DFT results

KH (space group Fm-3m) / r2SCAN / directionally averaged hole effective mass (harmonic mean) 1.280 mₑ